Computed values

PBEsol+DMFT run on TiAuAl2 (space group P4/mmm) finished: largest long-lived d-shell local moment in the paramagnetic state = 0.181 Bohr magnetons, largest equal-time local magnetic moment of any d shell = 1.668 Bohr magnetons, quasi-particle mass in units of the bare band mass = 1.157
PBEsol+DMFT run on Ti4AuSiC2 (space group P-6m2, No. 187) finished: largest long-lived d-shell local moment in the paramagnetic state = 0.118 Bohr magnetons, largest equal-time local magnetic moment of any d shell = 1.566 Bohr magnetons, quasi-particle mass in units of the bare band mass = 1.101
PBEsol+DMFT run on NbOsP (space group F-43m, No. 216) finished: largest long-lived d-shell local moment in the paramagnetic state = 0.027 Bohr magnetons, largest equal-time local magnetic moment of any d shell = 1.641 Bohr magnetons
PBEsol+DMFT run on NiIn2 (space group Fm-3m, No. 225) finished: largest long-lived d-shell local moment in the paramagnetic state = 0.041 Bohr magnetons, largest equal-time local magnetic moment of any d shell = 0.942 Bohr magnetons, quasi-particle mass in units of the bare band mass = 1.139
PBEsol+DMFT run on ordered Hf0.75Ti0.25P (space group P3m1, No. 156) finished: largest long-lived d-shell local moment in the paramagnetic state = 0.098 Bohr magnetons, largest equal-time local magnetic moment of any d shell = 1.604 Bohr magnetons, quasi-particle mass in units of the bare band mass = 1.063
PBEsol+DMFT run on RbMoSeO6 (space group P312, No. 149) finished: largest long-lived d-shell local moment in the paramagnetic state = 0.219 Bohr magnetons, largest equal-time local magnetic moment of any d shell = 1.583 Bohr magnetons, quasi-particle mass in units of the bare band mass = 1.238
PBEsol+DMFT run on AlNb4 (space group I4/m, No. 87), in the unit cell of AlW4 finished: largest long-lived d-shell local moment in the paramagnetic state = 0.069 Bohr magnetons, largest equal-time local magnetic moment of any d shell = 1.726 Bohr magnetons, quasi-particle mass in units of the bare band mass = 1.094
PBEsol+DMFT run on ScFeO3 (space group R-3c, No. 167) finished: largest long-lived d-shell local moment in the paramagnetic state = 4.650 Bohr magnetons, largest equal-time local magnetic moment of any d shell = 4.682 Bohr magnetons
PBEsol+DMFT run on V3W (space group P4/mmm, No. 123) finished: largest long-lived d-shell local moment in the paramagnetic state = 0.392 Bohr magnetons, largest equal-time local magnetic moment of any d shell = 1.919 Bohr magnetons, quasi-particle mass in units of the bare band mass = 1.284
PBEsol+DMFT run on CaFeMnGe2 (space group I-4m2, No. 119) finished: largest long-lived d-shell local moment in the paramagnetic state = 2.893 Bohr magnetons, largest equal-time local magnetic moment of any d shell = 3.216 Bohr magnetons
PBEsol+DMFT run on layered lithium niobite, ε_[11-20] = -3%, uniaxial finished: largest long-lived d-shell local moment in the paramagnetic state = 0.000 Bohr magnetons, largest equal-time local magnetic moment of any d shell = 1.511 Bohr magnetons
PBEsol+DMFT run on VCo3Al2 (space group P4/mmm), +1.2% uniaxial strain along [001] finished: largest long-lived d-shell local moment in the paramagnetic state = 0.445 Bohr magnetons, largest equal-time local magnetic moment of any d shell = 1.889 Bohr magnetons, quasi-particle mass in units of the bare band mass = 1.627
PBEsol+DMFT run on V6CoSe2 (space group P-62m, No. 189) finished: largest long-lived d-shell local moment in the paramagnetic state = 0.471 Bohr magnetons, largest equal-time local magnetic moment of any d shell = 2.003 Bohr magnetons, quasi-particle mass in units of the bare band mass = 1.424
PBEsol+DMFT run on Hf2Nb4CN5 (space group P3m1, No. 156) finished: largest long-lived d-shell local moment in the paramagnetic state = 0.115 Bohr magnetons, largest equal-time local magnetic moment of any d shell = 1.640 Bohr magnetons, quasi-particle mass in units of the bare band mass = 1.087
PBEsol+DMFT run on HfMnCoRh (space group F-43m, No. 216) finished: largest long-lived d-shell local moment in the paramagnetic state = 3.840 Bohr magnetons, largest equal-time local magnetic moment of any d shell = 3.951 Bohr magnetons
PBEsol+DMFT run on Nb4Ti3Mo2 (space group P-3m1, No. 164) finished: largest long-lived d-shell local moment in the paramagnetic state = 0.290 Bohr magnetons, largest equal-time local magnetic moment of any d shell = 1.758 Bohr magnetons, quasi-particle mass in units of the bare band mass = 1.181
PBEsol+DMFT run on TiNb2Ru (space group F-43m, No. 216), under 9 GPa pressure finished: largest long-lived d-shell local moment in the paramagnetic state = 0.136 Bohr magnetons, largest equal-time local magnetic moment of any d shell = 1.746 Bohr magnetons, quasi-particle mass in units of the bare band mass = 1.127
PBEsol+DMFT run on Cu2MnZrTe4 (space group Fmm2, No. 42) finished: largest long-lived d-shell local moment in the paramagnetic state = 4.762 Bohr magnetons, largest equal-time local magnetic moment of any d shell = 4.789 Bohr magnetons
PBEsol+DMFT run on TiPSe (space group Immm) finished: largest long-lived d-shell local moment in the paramagnetic state = 0.061 Bohr magnetons, largest equal-time local magnetic moment of any d shell = 1.564 Bohr magnetons, quasi-particle mass in units of the bare band mass = 1.068
PBEsol+DMFT run on dicobalt boride (space group C2/m, No. 12) finished: largest long-lived d-shell local moment in the paramagnetic state = 0.517 Bohr magnetons, largest equal-time local magnetic moment of any d shell = 1.507 Bohr magnetons, quasi-particle mass in units of the bare band mass = 1.826
PBEsol+DMFT run on RuAl3 (space group C2/c, No. 15) finished: largest long-lived d-shell local moment in the paramagnetic state = 0.159 Bohr magnetons, largest equal-time local magnetic moment of any d shell = 1.412 Bohr magnetons, quasi-particle mass in units of the bare band mass = 1.117
PBEsol+DMFT run on ordered Ta1.5Nb0.5Ni (space group Fmm2, No. 42) finished: largest long-lived d-shell local moment in the paramagnetic state = 0.126 Bohr magnetons, largest equal-time local magnetic moment of any d shell = 1.743 Bohr magnetons, quasi-particle mass in units of the bare band mass = 1.079
PBEsol+DMFT run on MoV (space group Pm-3m, No. 221) finished: largest long-lived d-shell local moment in the paramagnetic state = 0.064 Bohr magnetons, largest equal-time local magnetic moment of any d shell = 1.807 Bohr magnetons, quasi-particle mass in units of the bare band mass = 1.155
PBEsol+DMFT run on K2TiH6 (space group P-62m) finished: largest long-lived d-shell local moment in the paramagnetic state = 0.000 Bohr magnetons, largest equal-time local magnetic moment of any d shell = 1.562 Bohr magnetons
PBEsol+DMFT run on V5Pt3 (space group P-4m2, No. 115) finished: largest long-lived d-shell local moment in the paramagnetic state = 0.459 Bohr magnetons, largest equal-time local magnetic moment of any d shell = 1.938 Bohr magnetons, quasi-particle mass in units of the bare band mass = 1.410
PBEsol+DMFT run on TiPtAu2 (space group Cmcm, No. 63) finished: largest long-lived d-shell local moment in the paramagnetic state = 0.338 Bohr magnetons, largest equal-time local magnetic moment of any d shell = 1.629 Bohr magnetons, quasi-particle mass in units of the bare band mass = 1.256
PBEsol+DMFT run on TaMn4Ru (space group F-43m) finished: largest long-lived d-shell local moment in the paramagnetic state = 0.457 Bohr magnetons, largest equal-time local magnetic moment of any d shell = 2.065 Bohr magnetons, quasi-particle mass in units of the bare band mass = 1.443
PBEsol+DMFT run on FeNi5 (space group P2/m, No. 10) finished: largest long-lived d-shell local moment in the paramagnetic state = 2.526 Bohr magnetons, largest equal-time local magnetic moment of any d shell = 2.750 Bohr magnetons
PBEsol+DMFT run on Sc3Hf2ZrRu6 (space group Immm) finished: largest long-lived d-shell local moment in the paramagnetic state = 0.021 Bohr magnetons, largest equal-time local magnetic moment of any d shell = 1.439 Bohr magnetons, quasi-particle mass in units of the bare band mass = 1.058
PBEsol+DMFT run on Ta2Co (space group I4/mcm, No. 140), -2% equibiaxial strain in (110) finished: largest long-lived d-shell local moment in the paramagnetic state = 0.091 Bohr magnetons, largest equal-time local magnetic moment of any d shell = 1.431 Bohr magnetons, quasi-particle mass in units of the bare band mass = 1.077
PBEsol+DMFT run on CrCo5 (space group P-62m, No. 189), in the unit cell of CrIr5 finished: largest long-lived d-shell local moment in the paramagnetic state = 3.992 Bohr magnetons, largest equal-time local magnetic moment of any d shell = 4.153 Bohr magnetons
PBEsol+DMFT run on HfRh2Zn (space group Fm-3m, No. 225), in the unit cell of HfAu2Zn finished: largest long-lived d-shell local moment in the paramagnetic state = 0.038 Bohr magnetons, largest equal-time local magnetic moment of any d shell = 1.173 Bohr magnetons, quasi-particle mass in units of the bare band mass = 1.059